First-principles data

Formula & Symmetry & System & Functional & Remark & Shortest Ga–S bond length, q = +1 [Å] & Displacement of Ga from the lattice site in charge state +1 [Å] & Shortest Ga–S bond length, q = 0 [Å] & Displacement of Ga from the lattice site in charge state 0 [Å] & Shortest Ga–S bond length, q = -1 [Å] & Displacement of Ga from the lattice site in charge state -1 [Å] \\
\hline
zinc-blende ZnS & #216 & Ga_Zn center & DFT-r2SCAN & this charge state isn't settled & 2.29 & 0.01 & 2.45 & 0.11 & 2.48 & 1.37 \\